* alpha-quartz silicon(IV) oxide (space group P3₂21, no. 154), (V(Si)–V(O)) defect complex, charge 0, atom: O with 1 O at 1.49 Å and 1 Si at 1.70 Å, 1.3 Å from the defect: r²SCAN ΔSCF (remark: such values missed their lab check; the pair came apart as it relaxed) initial-state component of the oxygen 1s XPS chemical shift, referenced to the defect-free host 1.64 eV
* a-Al₂O₃ (7.2 OH/nm²), O atom (bonded to H and C; donating an H bond to O) of intact adsorbed HCOOH, coverage 0.90 per nm²: r²SCAN ΔSCF on r²SCAN+rVV10 geometries (remark: one small patch, and a learned potential made the glass; the surface is metastable, as it has a lower form; at best metastable, as a reacted form is lower) ΔBE_initial(O 1s) vs. substrate peak 2.72 eV